{"compound": "WMoS3Se", "space_group": "Pmc21", "system": "nanosheet, 1 layer", "method": "mTASK", "remark": "doubtful", "electron affinity [eV]": 3.83}
{"compound": "Cs2NaYCl6", "space_group": "Fm-3m", "system": "neutral interstitial H atom (H_i), 30-atom cell", "method": "TASK", "calculated widest gap near the Fermi level [eV]": 5.044, "calculated gap between filled and empty levels [eV]": 5.044}
{"compound": "KSnBr3", "space_group": "Cmcm", "system": "(100) slab, 4.3 Å film", "method": "LDA", "remark": "doubtful: it includes the strain energy of another functional's geometry", "surface energy [J/m2]": 0.21}
{"compound": "Hg2Zn2S3Se", "space_group": "Pm", "system": "neutral S vacancy (site 2 of 3), 32-atom cell", "method": "r2SCAN", "mean outward shift of the defect site's first shell of neighbours [Å]": -0.046, "largest shift of a host atom [Å]": 1.932}
{"compound": "SrCoO6At", "space_group": "P312", "method": "DD-RSH-CAM", "calculated widest gap near the Fermi level [eV]": 3.689, "calculated gap between filled and empty levels [eV]": 3.689}
{"compound": "BaAg5Ga2", "space_group": "Immm", "method": "WC", "density of states within about 0.2 eV of the Fermi level [states/eV per atom]": 0.454}
{"compound": "Al3B3P4As2", "space_group": "Cm", "system": "neutral As monovacancy (V_As) (4-fold site), 48-atom cell, from the pure elements", "method": "AM05", "remark": "doubtful: it includes the strain energy of another functional's geometry", "defect formation energy [eV]": 1.15}
{"compound": "TlGaO2", "space_group": "Ima2", "system": "(010) slab, 4.0 Å film", "method": "LDA", "ionization energy [eV]": 5.53}
{"compound": "V8Au", "space_group": "I4/mmm", "system": "(100) slab, 4.4 Å film", "method": "HSE06", "calculated band gap [eV]": 0.00}
{"compound": "ordered In0.6Al0.4P", "space_group": "C2", "system": "(100) slab, 9.0 Å film", "method": "r2SCAN", "ionization energy [eV]": 4.84}
{"compound": "Ca2ZnGa3Al4", "space_group": "P-4m2", "system": "neutral Al-on-Ga antisite (Al_Ga) (4-fold site), 30-atom cell, from the pure elements", "method": "r2SCAN+D4", "defect formation energy [eV]": 0.26}
{"compound": "MnCuGa", "space_group": "P-62m", "system": "substitutional Cd impurity at the Ga site (Cd_Ga), 1 in 9", "method": "PBEsol+DMFT", "largest lasting moment of a d shell in the paramagnet [μB]": 3.224, "largest instantaneous moment of a d shell [μB]": 3.431}
{"compound": "MgPd6Ga8", "space_group": "R-3", "system": "(0001) slab, 10.3 Å film", "method": "rev-vdW-DF2", "work function [eV]": 4.50}
{"compound": "AuBiTe", "system": "(001) film, about 10 Å thick (on the ordered crystal's own axes), with Sb for the outermost Bi", "method": "r2SCAN", "ionization energy [eV]": 4.86}
{"compound": "VWTaC3", "space_group": "P3m1", "system": "substitutional Cr impurity at the vanadium site (Cr_V), 1 in 4", "method": "r2SCAN", "remark": "doubtful: the cells may be in different spin or electronic states, so their differences needn't come from the stated change", "density of states within about 0.4 eV of the Fermi level [states/eV per atom]": 0.422, "net spin moment of the cell [μB]": 4.382}
{"compound": "AuGaTe3", "space_group": "P-1", "system": "(010) slab, 19.2 Å film", "method": "HISS", "calculated band gap [eV]": 0.44}
{"compound": "In4S2Se3Te", "space_group": "Pm", "system": "nanosheet, 1 layer", "method": "r2SCAN+D3(BJ)", "cleavage energy [J/m2]": 0.28}
{"compound": "RuCo2Ag", "space_group": "P3m1", "method": "SevenNet-0 (machine-learned potential)", "energy of formation [eV/atom]": 0.25}
{"compound": "ordered Hg0.25Zn0.75Te", "space_group": "Pm", "method": "LDA", "calculated widest gap near the Fermi level [eV]": 0.495, "calculated gap between filled and empty levels [eV]": 0.495}
{"compound": "fluorite-type UN2", "system": "(111) slab, 12.1 Å film", "method": "mTASK", "electron affinity [eV]": 3.90}
{"compound": "hcp Ru", "system": "substitutional Cu dopant (Cu_Ru), under +1.6% of biaxial strain in the (0001) plane, 6.25% Cu", "method": "HSE06", "density of states within about 0.4 eV of the Fermi level [states/eV per atom]": 0.711}
{"compound": "MnCr2TaO8", "space_group": "Cmmm", "method": "PBEsol+DMFT", "remark": "not the ground state", "largest lasting moment of a d shell in the paramagnet [μB]": 2.845, "largest instantaneous moment of a d shell [μB]": 3.047}
{"compound": "RbAuC2", "space_group": "P4/mmm", "system": "(110) slab, 6.3 Å film", "method": "SCAN", "remark": "doubtful: it includes the strain energy of another functional's geometry", "surface energy [J/m2]": 0.16}
{"compound": "SrPO3F", "space_group": "P21/c", "system": "neutral O monovacancy (V_O) (site 2 of 3), 24-atom cell", "method": "DD-RSH-CAM", "calculated widest gap near the Fermi level [eV]": 8.495, "calculated gap between filled and empty levels [eV]": 8.495}